Simulation summary

titanium niobium indium carbide TiNbInC (P-6m2, no. 187) by DFT (PBE) => lowest zone-centre optic mode frequency (negative when imaginary) 64.42 cm^-1
In3Al2PAs4 (R3m, no. 160) by SevenNet-0 (machine-learned potential) => lowest zone-centre optic mode frequency (negative when imaginary) 26.51 cm^-1
AgAuSSe (R3m, no. 160) by PET-OMat-S (machine-learned potential) => lowest zone-centre optic mode frequency (negative when imaginary) 24.56 cm^-1
ordered ZnSe0.4Te0.6 (R3m, no. 160) by PET-MAD-S 1.6+D3(BJ) (machine-learned potential) => lowest zone-centre optic mode frequency (negative when imaginary) 33.74 cm^-1
Hg2AsI (R3m) by PET-MAD-S 1.6 (machine-learned potential) => lowest zone-centre optic mode frequency (negative when imaginary) 14.14 cm^-1
chromium titanium hafnium nitride CrTiHfN3 (I4mm, no. 107) by MACE-MPA-0 (machine-learned potential) => lowest zone-centre optic mode frequency (negative when imaginary) 110.9 cm^-1
Cd2PI (P3m1) by DFT (PBEsol) => lowest zone-centre optic mode frequency (negative when imaginary) 29.84 cm^-1
Cd5SeTe4 (R3m) by bond-order (force field) => lowest zone-centre optic mode frequency (negative when imaginary) 27.72 cm^-1